Simulation summary

At the ωB97M-V//r2SCAN+rVV10 level, adsorption structure of WF6 on bare, non-hydroxylated m-HfO2(001) (coverage 0.95 per nm², reacted: split into WOF5 (with O from the surface, on Hf) and F (on Hf), 1 W-F bond opened) (remark: not checked against measurements; the surface is metastable, as it has a lower form; other products may be lower) shows a reactive adsorption energy relative to the gas-phase molecule (negative = exothermic) of -4.27 eV.

At the RPBE-D3//r2SCAN+rVV10 level, atomic O adsorbed on 4H-SiC(0001), with one H on each top Si atom (coverage 1.02 per nm², reacted: OH (with H from the surface, on Si)) (remark: not checked against measurements; other products may be lower) shows a reactive adsorption energy relative to the gas-phase molecule (negative = exothermic) of -6.03 eV.

According to rev-vdW-DF2, trisilylamine adsorbed on bare NiAl(110) (coverage 1.08 per nm², reacted: split into Si3NH7 (on Al and Ni) and 2 × H (on Ni), 2 Si-H bonds opened) (remark: the same calculation in r2SCAN+rVV10 missed its lab check; other products may be lower) has a reactive adsorption energy relative to the gas-phase molecule (negative = exothermic) of -2.13 eV.

At the vdW-DF2 level, GaMe3 adsorbed on Ru(0001), with a quarter layer of O in hcp hollows (2×2) (coverage 0.99 per nm², reacted: split into GaCH3 (on Ru) and 2 × CH3 (on Ru), 2 Ga-C bonds opened) (remark: not checked against measurements; other products may be lower) shows a reactive adsorption energy relative to the gas-phase molecule (negative = exothermic) of -1.37 eV.

According to rev-vdW-DF2, OH on the TiN(111) surface passivated by 1 ML of oxygen in the next nitrogen lattice sites, a third of it O-H groups and the rest bare O (coverage 1.08 per nm², reacted: split into O (on Ti) and OH2 (with OH from the surface, unbound), 1 O-H bond opened) (remark: not checked against measurements; an idealized termination; other products may be lower) has a reactive adsorption energy relative to the gas-phase molecule (negative = exothermic) of -3.85 eV.

According to r2SCAN+rVV10, trimethylindium on clean Rh(111) (coverage 1.01 per nm², reacted: split into InCH3 (on Rh) and 2 × CH3 (on Rh), 2 In-C bonds opened) (remark: this method missed its lab check) has a reactive adsorption energy relative to the gas-phase molecule (negative = exothermic) of -3.69 eV.

At the RPBE-D3//r2SCAN+rVV10 level, ZnMe2 adsorbed on hydroxylated bixbyite In2O3(111), with 3.4 bridging OH per nm² (coverage 0.56 per nm², reacted: split into ZnCH3 (on O) and CH3 (on O), 1 Zn-C bond opened) (remark: not checked against measurements; electrons probably enter the slab's conduction band, so it's sensitive to the cell and method; other products may be lower) shows a reactive adsorption energy relative to the gas-phase molecule (negative = exothermic) of -1.17 eV.

According to RPBE, H2S on the clean W-terminated WC(0001) surface (coverage 1.14 per nm², reacted: split into S (on W) and 2 × H (on W), 2 S-H bonds opened) (remark: the same calculation in r2SCAN+rVV10 missed its lab check; other products may be lower) has a reactive adsorption energy relative to the gas-phase molecule (negative = exothermic) of -4.44 eV.

At the vdW-DF2 level, SiHCl3 adsorbed on bare Co(0001) (coverage 1.19 per nm², reacted: split into SiCl2 (on Co), H (on Co) and Cl (on Co), 1 Si-H and 1 Si-Cl bonds opened) (remark: the same calculation in r2SCAN+rVV10 missed its lab check; other products may be lower) shows a reactive adsorption energy relative to the gas-phase molecule (negative = exothermic) of -1.10 eV.

At the RPBE-D3//r2SCAN+rVV10 level, HfCp2Me2 adsorbed on bare monoclinic WO3(001) (coverage 0.92 per nm², reacted: split into HfC11H13 (on O) and CH3 (on O), 1 Hf-C bond opened) (remark: not checked against measurements; electrons probably enter the slab's conduction band, so it's sensitive to the cell and method; other products may be lower) shows a reactive adsorption energy relative to the gas-phase molecule (negative = exothermic) of -2.20 eV.

At the HSE06-D3//r2SCAN+rVV10 level, Hf(NMe2)4 adsorbed on bare rutile TiO2(110) (coverage 0.87 per nm², reacted: split into HfC6H18N3 (on O and Ti) and C2H6N (on Ti), 1 Hf-N bond opened) (remark: not checked against measurements; depends on the slab's thickness; other products may be lower) shows a reactive adsorption energy relative to the gas-phase molecule (negative = exothermic) of -4.53 eV.

According to ωB97M-V//r2SCAN+rVV10, GaMe3 adsorbed on bare amorphous InGaZnO4 (coverage 0.86 per nm², reacted: split into GaC2H6 (on O) and CH3 (on Ga), 1 Ga-C bond opened) (remark: not checked against measurements; one small patch, and a learned potential made the glass; other products may be lower) has a reactive adsorption energy relative to the gas-phase molecule (negative = exothermic) of -2.75 eV.